According to PBEsol, ZrHfO<sub>4</sub> (space group P2<sub>1</sub>/c) has an energy relative to the Pmmn phase of 34.25 meV atom⁻¹.
According to revPBE, Ta<sub>2</sub>O<sub>5</sub> (space group Cmmm) (remark: doubtful: it includes the strain energy of another functional's geometry) has an energy relative to the Pmmn phase of 0.71 meV atom⁻¹.